Simulation summary

Within r²SCAN+rVV10, Gd,Sc-codoped polar orthorhombic (Pca2_1) Hf0.5Zr0.5O2 with Gd on 3.12% and Sc on 3.12% of the cation sites and compensating vacancies on 1.56% of the O sites (zero external stress, random alloy modelled by one Hf15Zr15GdScO63 SQS) is found to have a mean static k value at fixed strain of 23.4, an ε11^S (static, a = long axis) of 20.2, a static dielectric constant along b at fixed strain of 24.4 and a static k value along the polar c axis at fixed strain of 25.6.
Within GGA-PBEsol, Ce-doped polar orthorhombic HfO2 (Pca2₁) with Ce on 3.12% of cation sites (zero external stress, random alloy modelled by one Hf31CeO64 SQS) is found to have a mean static k value at fixed strain of 22.9, an ε11^S (static, a = long axis) of 20.4, a static dielectric constant along b at fixed strain of 25.3 and a static k value along the polar c axis at fixed strain of 23.1.
Within HSE, the tetragonal P42/nmc phase of Hf0.5Zr0.5O2 with Y (3.12% of cation sites) and Ga (3.12% of cation sites), charge-balanced by vacancies on 1.56% of the O sublattice (zero external stress, random alloy modelled by one Hf15Zr15YGaO63 SQS) (remark: the same calculation in r2SCAN+rVV10 missed its lab check; the tetragonal cell is distorted, and is tetragonal only on average; linear only in small fields) is found to have a mean static k value at fixed strain of 38.6, a minimum principal static dielectric constant (clamped, constant strain) of 19.3, an intermediate principal static dielectric constant at constant strain of 43.9 and a maximum principal value of the clamped static dielectric tensor (constant strain) of 52.5.
the tetragonal P42/nmc phase of ZrO2 with Y (12.5% of cation sites) and Ge (6.25% of cation sites), charge-balanced by vacancies on 3.12% of the O sublattice (zero external stress, random alloy modelled by one Zr26Y4Ge2O62 SQS) was studied in GGA-PBEsol (remark: the same calculation in r2SCAN+rVV10 missed its lab check), where its mean static k value at fixed strain equals 37.0, its minimum principal static dielectric constant (clamped, constant strain) equals 29.0, its intermediate principal static dielectric constant at constant strain equals 37.0 and its maximum principal value of the clamped static dielectric tensor (constant strain) equals 44.9.
Ti-doped polar orthorhombic ZrO2 (Pca2₁) with Ti on 6.25% of cation sites ((111) film, εxx = εyy = 0%, single SQS cell (Zr30Ti2O64)) was studied in DFT-LDA (remark: not checked against measurements), where its mean static k value at fixed strain equals 26.4, its static dielectric constant normal to the film at fixed strain equals 26.3, its direction-averaged optical permittivity equals 5.64, its ε11^S (static, a = long axis) equals 22.7, its static dielectric constant along b at fixed strain equals 29.1 and its static k value along the polar c axis at fixed strain equals 27.4.
tetragonal (P42/nmc) ZrO2 with Y on 12.5% of the cation sites and compensating vacancies on 3.12% of the O sites, with the dopants clustered on neighbouring sites (supercell of Zr28Y4O62, σij = 0 for all components) was studied in r²SCAN+rVV10 (remark: this method missed its lab check), where its mean static k value at fixed strain equals 41.7, its minimum principal static dielectric constant (clamped, constant strain) equals 21.1, its intermediate principal static dielectric constant at constant strain equals 50.9 and its maximum principal value of the clamped static dielectric tensor (constant strain) equals 53.2.
Within r²SCAN+rVV10, ZrO2:Cr (6.25 cat%) in the monoclinic P21/c phase with compensating V_O on 1.56% of sites (zero external stress, random alloy modelled by one Zr30Cr2O63 SQS) is found to have a mean static k value at fixed strain of 19.3, a minimum principal static dielectric constant (clamped, constant strain) of 16.2, an intermediate principal static dielectric constant at constant strain of 20.0 and a maximum principal value of the clamped static dielectric tensor (constant strain) of 21.8.
Hf0.5Zr0.5O2 in the monoclinic P21/c phase with cation-site fractions of 3.12% La and 3.12% Sc and a compensating O-site vacancy fraction of 1.56% (zero external stress, random alloy modelled by one Hf15Zr15LaScO63 SQS) was studied in DFT-LDA, where its mean static k value at fixed strain equals 18.8, its minimum principal static dielectric constant (clamped, constant strain) equals 15.7, its intermediate principal static dielectric constant at constant strain equals 19.7 and its maximum principal value of the clamped static dielectric tensor (constant strain) equals 21.0.
ZrO2 with the monoclinic P21/c structure and dual cation substitution by Al (6.25%) and Ta (6.25%) (-2% biaxial strain relative to the polar phase's (001) plane, lowest-energy orientation for this phase, one Zr28Al2Ta2O64 SQS cell) was studied in r²SCAN (remark: not checked against measurements), where its mean static k value at fixed strain equals 19.7, its static εzz at fixed strain, z along the film normal, the long axis along z and the twofold axis normal to z equals 16.6, its direction-averaged optical permittivity equals 4.85, its minimum principal static dielectric constant (clamped, constant strain) equals 16.3, its intermediate principal static dielectric constant at constant strain equals 21.3 and its maximum principal value of the clamped static dielectric tensor (constant strain) equals 21.6.
SrTiO3 (perovskite, 8 f.u. cell, 4 Ca in place of Sr) (one quasi-random cell, (111) film at 0% biaxial strain, space group P1, pseudocubic axes a ≤ b ≤ c, single domain at 0 K and fixed strain) was studied in DFT-LDA (remark: the same calculation in r2SCAN+rVV10 missed its lab check; the perovskite cell's tilts and polarity may come from its cation order; a very soft mode makes the permittivity uncertain normal to the film; the cell is polar, so this may be a frozen ferroelectric's response; omits the quantum motion that keeps real SrTiO3 non-polar), where its average static permittivity ⟨εs⟩ equals 276, its static dielectric constant εs normal to the film plane equals 252, its static k-value in the a direction equals 126, its static dielectric constant along b equals 650 and its static εr along c equals 46.8.
polar orthorhombic HfO2 (space group 29) with cation-site Sr at 6.25% and compensating O vacancies on 3.12% of the O sublattice ((001) film, εxx = εyy = +2%, single SQS cell (Hf30Sr2O62)) was studied in DFT-LDA (remark: not checked against measurements), where its mean static k value at fixed strain equals 23.3, its static dielectric constant normal to the film at fixed strain equals 23.7, its direction-averaged optical permittivity equals 5.03, its ε11^S (static, a = long axis) equals 21.2, its static dielectric constant along b at fixed strain equals 25.0 and its static k value along the polar c axis at fixed strain equals 23.7.
Within r²SCAN, HfO2:Ca (6.25 cat%) in the monoclinic P21/c phase with compensating V_O on 3.12% of sites (+2% biaxial strain relative to the polar phase's (001) plane, lowest-energy orientation for this phase, one Hf30Ca2O62 SQS cell) (remark: not checked against measurements) is found to have a mean static k value at fixed strain of 17.4, a clamped out-of-plane static permittivity, with the long and twofold axes both in the film plane of 19.3, a direction-averaged optical permittivity of 4.42, a minimum principal static dielectric constant (clamped, constant strain) of 15.1, an intermediate principal static dielectric constant at constant strain of 17.7 and a maximum principal value of the clamped static dielectric tensor (constant strain) of 19.4.